Simulation summary

Ba3Lu2O6 (barium lutetium oxide) [I4/mmm, #139], (100) surface plane
functional: r2SCAN
E_surf: 0.8 J/m^2